DFT results

formula & symmetry & method & mean Bader basin volume V_Bader of Mg [Å³] & mean Bader basin volume V_Bader of In [Å³] & mean Bader basin volume V_Bader of Sn [Å³] \\
\hline
MgIn₂Sn₅ & Imm2 & r²SCAN & 9.0 & 25.5 & 30.0 \\